Within DFT (PBEsol), the (010) surface of La6Te3SeS2 [C2/m] (6.4 Å film) is found to have a surface energy of 0.94 J m-2.
a Rb2NaP(10-10) slab [P63/mmc] (9.1 Å thick layer) was studied in r²SCAN+SOC (remark: doubtful: it includes the strain energy of another functional's geometry), where its surface energy equals 0.37 J m-2.
Within BLYP, a HfCuZn(10-10) slab [P-62m] (5.8 Å thick layer) (remark: doubtful: it includes the strain energy of another functional's geometry) is found to have a surface energy of 1.90 J m-2.
a Ti6CoCu(100) slab [I4/mmm] (8.4 Å thick layer) was studied in PET-OMat-S (machine-learned potential), where its surface energy equals 1.57 J m-2.
Within PBEsol+D3, an Al3B2As5(100) slab [Imm2] (5.6 Å thick layer) (remark: doubtful: it includes the strain energy of another functional's geometry) is found to have a surface energy of 1.10 J m-2.
a Ba2PbF6(100) slab [Immm] (6.4 Å thick layer) was studied in DFT (PBEsol), where its surface energy equals 0.42 J m-2.
The (10-10) surface of TaV2 [P63/mmc] (8.7 Å film) was studied in MACE-MPA-0 (machine-learned potential), where its surface energy equals 2.48 J m-2.
Within r2SCAN meta-GGA, a MnP-type NiSi(001) slab [Pnma] (8.3 Å thick layer) is found to have a surface energy of 2.07 J m-2.
Within HSE06 hybrid DFT, the (010) surface of MgY2HfO6 [P21/c] (11.3 Å film) is found to have a surface energy of 1.41 J m-2.
Within r2SCAN meta-GGA, the (100) surface of CePtSi [I41md] (4.1 Å film) is found to have a surface energy of 1.54 J m-2.
an Ag2Al(100) slab [P4/nmm] (4.3 Å thick layer) was studied in HSE06 hybrid DFT (remark: doubtful: it includes the strain energy of another functional's geometry), where its surface energy equals 0.91 J m-2.
Within N12, a PdAuSnSb(11-20) slab [P3m1] (4.2 Å thick layer) is found to have a surface energy of 0.59 J m-2.
a Zr2W2C3(11-20) slab [R-3m] (7.8 Å thick layer) was studied in DFT (PBEsol) (remark: doubtful: the cells may differ in a second way, such as a distortion that only some of them made, so their differences needn't come from the stated change), where its surface energy equals 3.23 J m-2.
Within DFT (PBEsol), the (100) surface of Ga2O3 [Pbcn] (11.0 Å film) is found to have a surface energy of 1.24 J m-2.
Within r2SCAN meta-GGA, the (110) surface of MgRhPdZn [F-43m] (4.3 Å film) is found to have a surface energy of 1.52 J m-2.
Within HSE06 hybrid DFT, a TiSiSb(100) slab [P4/nmm] (9.0 Å thick layer) (remark: doubtful: it includes the strain energy of another functional's geometry) is found to have a surface energy of 1.55 J m-2.
Within r²SCAN+SOC, a Ga2GeBi(110) slab [I-42d] (10.6 Å thick layer) (remark: doubtful: it includes the strain energy of another functional's geometry) is found to have a surface energy of 0.55 J m-2.
Within optB88-vdW, a Ba3Se2Po(10-10) slab [P-3m1] (12.3 Å thick layer) (remark: doubtful: it includes the strain energy of another functional's geometry) is found to have a surface energy of 0.93 J m-2.
a NbV2C(010) slab [Cmcm] (8.8 Å thick layer) was studied in DFT (PBEsol), where its surface energy equals 3.11 J m-2.
Within optPBE-vdW, a CeGaO3(001) slab [Pnma] (8.1 Å thick layer) (remark: doubtful: it includes the strain energy of another functional's geometry) is found to have a surface energy of 1.18 J m-2.
Within DFT (PBEsol), a Nb5Ge(010) slab [Cmmm] (6.8 Å thick layer) is found to have a surface energy of 2.77 J m-2.
a Cs3H2F(001) slab [Immm] (19.6 Å thick layer) was studied in HISS+SOC (remark: doubtful: it includes the strain energy of another functional's geometry), where its surface energy equals 0.22 J m-2.
Within DFT (PBEsol), a Sc3Se2S(001) slab [Immm] (22.8 Å thick layer) is found to have a surface energy of 0.80 J m-2.
The (110) surface of Ag8Zn2Ga [C2/m] (7.8 Å film) was studied in DFT-LDA (remark: doubtful: it includes the strain energy of another functional's geometry), where its surface energy equals 1.30 J m-2.
Within PBEsol+D3(BJ), a Rb2Sb2Al2O7(10-11) slab [P-3m1] (12.7 Å thick layer) (remark: doubtful: it includes the strain energy of another functional's geometry) is found to have a surface energy of 1.13 J m-2.
The (100) surface of CaRuSn [P4/nmm] (9.0 Å film) was studied in BLYP (remark: doubtful: it includes the strain energy of another functional's geometry), where its surface energy equals 0.79 J m-2.
Within MACE-MPA-0 (machine-learned potential), an Y2ZnIn(110) slab [Fm-3m] (5.1 Å thick layer) is found to have a surface energy of 0.90 J m-2.
Within r2SCAN meta-GGA, the (10-10) surface of YNi2In [P63/mmc] (11.3 Å film) is found to have a surface energy of 1.67 J m-2.
a Cs2OsCl6(111) slab [Fm-3m] (11.7 Å thick layer) was studied in r2SCAN meta-GGA, where its surface energy equals 0.08 J m-2.
Within r²SCAN+rVV10, a Mg5Ni(110) slab [P4/mmm] (8.8 Å thick layer) is found to have a surface energy of 1.04 J m-2.
Within N12, an Y3PBi2(10-10) slab [P-3m1] (14.6 Å thick layer) (remark: doubtful: it includes the strain energy of another functional's geometry) is found to have a surface energy of 1.15 J m-2.
Within DFT-LDA, the (10-11) surface of Ni2CuSn4 [R-3m] (7.1 Å film) is found to have a surface energy of 1.17 J m-2.